Computed values

Ca5Ge2HI (I4/mcm) / r2SCAN meta-GGA / energy of formation -0.84 eV/atom
Rb2Sn2O3 (I213) / r2SCAN+rVV10 / energy of formation -1.62 eV/atom
chromatite (CrCaO₄) / r2SCAN+U / energy of formation -2.46 eV/atom; vs experiment: formation enthalpy = -1379 kJ/mol (298.15 K)
YLi₆Sb₃ (R-3m) / r2SCAN meta-GGA / energy of formation -0.88 eV/atom
Rh₃Mg₂Sb₂ (R3m) / r2SCAN+rVV10 / energy of formation -0.63 eV/atom
ThBeN₂ (Pna2₁) / r2SCAN meta-GGA / energy of formation -1.49 eV/atom
ReBiO₅ (P2₁2₁2₁) / r2SCAN meta-GGA / energy of formation -1.61 eV/atom
ZrHf₃N₄ (P6₃/mmc) / r2SCAN meta-GGA / energy of formation -1.91 eV/atom